Simulation summary

Crystal & Symmetry & Method & Mean density of states in a window of roughly ±0.2 eV centred on E_F [states/eV per atom] \\
\hline
AlBAsSb & Pmm2, No. 25 & r2SCAN+rVV10 & 0.036 \\